DFT results

formula & symmetry & method & total magnetic moment per atom [μB per atom] \\
\hline
tetragonal Pd$_{4}$CdSi$_{2}$ & P4$_{2}$/mnm, No. 136 & r2SCAN & 0.0 \\